First-principles data

ZrScB4 [P6/mmm] | LAK | DOS near EF (about ±0.2 eV): 0.223 states/eV per atom